Calculated properties

When monoclinic chromium aluminum carbide in C2/m is calculated with DFT-r2SCAN, the magnetization M is 0.45 μB per atom.

We ran SCAN on tetragonal SrCuF4 in I4/mcm and found that its magnetization M is 0.17 μB per atom.

We ran WC on Sc3VN4 in Cmmm and found that its magnetization M is 0.12 μB per atom.

When tetragonal GdSnN in P4/nmm (at 0.5 gigapascals) is calculated with DFT-r2SCAN, the magnetization M is 2.18 μB per atom.

When tetragonal YMn2Sn2 in I4/mmm is calculated with DFT-r2SCAN (remark: not the ground state), the magnetization M is 1.57 μB per atom.

When tetragonal W3Fe5 in P4/mmm (at 3 gigapascals) is calculated with WC, the magnetization M is 1.15 μB per atom.

We ran DFT-r2SCAN on monoclinic Sc6Cr2InS3 in C2/m (remark: not the ground state) and found that its magnetization M is 0.67 μB per atom.

We ran TM on cubic FeTaF6 in Fm-3m (+2% [001] uniaxial strain) and found that its magnetization M is 0.38 μB per atom.

When hexagonal Nd2AuZnSi2 in P-6m2 (at 2 gigapascals) is calculated with PBEsol+U, the magnetization M is 1.14 μB per atom.

We ran PBEsol+U+SOC on orthorhombic EuRuIrGe2 in F222 and found that its magnetization M is 1.40 μB per atom.

We ran DFT-r2SCAN on rhombohedral RuAlCl6 in R-3m (+2% [0001] uniaxial strain, lateral dimensions fixed) (remark: not the ground state) and found that its magnetization M is 0.00 μB per atom.

When orthorhombic MnCoPtNi in Pmmm (+1.5% equibiaxial strain in (001)) is calculated with DFT (LDA), the magnetization M is 1.42 μB per atom.